Simulation summary

- VAl3O6 (R3), -2% biaxial strain in the (0001) plane: DFT (PBE) unit-cell edge length a 4.795 Å, c 13.50 Å, ρ_calc 4.224 g/cm³, nearest-neighbor distance averaged over all atoms 1.870 Å, minimum distance from Al to its nearest neighbors 1.845 Å, longest center-to-vertex distance in the Al coordination polyhedron 2.004 Å
- InH2F (P4/mmm): DFT (PBE) unit-cell edge length a 3.795 Å, c 4.348 Å, ρ_calc 3.602 g/cm³, nearest-neighbor distance averaged over all atoms 1.967 Å